DFT results

We ran LDA+SOC on the (100) surface of CaGa3Al [I4mm] (10.8 Å film) and found that its density of states within about 0.2 eV of the Fermi level is 0.357 states/eV per atom.
When SrRh2O6 [P-31m] is calculated with MACE-MPA-0 (machine-learned potential), the volume is 14 Å³ per atom.
We ran vdW-DF2 on Y_Sc (10-fold site) in Sc2RuZn4 [#129] (on 1 of 8 sublattice sites) and found that its density of states within about 0.4 eV of the Fermi level is 0.455 states/eV per atom.
When Ni_Cr in InCrO2 [#166] (on 1 of 7 sublattice sites) is calculated with r2SCAN+rVV10 (remark: doubtful: the moment doesn't fit the electron count, so bands are partly filled on this k-mesh), the calculated gap between filled and empty levels is 0.000 eV.
We ran M08-SO on neutral Ga_In (site 1 of 4) in In4Ga4Se5Te3 [#6] (periodic cell with 32 atoms) and found that its calculated widest gap near the Fermi level is 2.491 eV and its calculated gap between filled and empty levels is 2.491 eV.
When the (10-10) facet of wurtzite lithium bromide [#186] (thickness t = 7.2 Å) is calculated with HSE06, the ionization energy is 7.9 eV.
When Ca2Cu8Sb3As [#38] is calculated with GGA-PBEsol, the volume is 17 Å³ per atom.
When Co3IrGa4 [#47] is calculated with GGA-PBEsol, the magnetic moment is 0.0 μB per atom.
We ran LDA on neutral Vac_Mo in WMoSe4 [#160] (24-atom simulation cell, with respect to the elemental phases) (remark: doubtful: it includes the strain energy of another functional's geometry) and found that its formation energy is 5.2 eV.
We ran r²SCAN on Hf_Ta (site 2 of 2) in Ta5Nb3C8 [#123] (on 1 of 10 sublattice sites) and found that its density of states within about 0.4 eV of the Fermi level is 0.314 states/eV per atom.
We ran HSE06 on InAlSeS [#62] and found that its calculated band gap is 1.0 eV.
When neutral Vac_Ga (site 1 of 3) in In3Ga3PAs5 [#6] (24-atom simulation cell, with respect to the elemental phases) is calculated with vdW-DF2 (remark: doubtful: it includes the strain energy of another functional's geometry), the formation energy is 1.9 eV.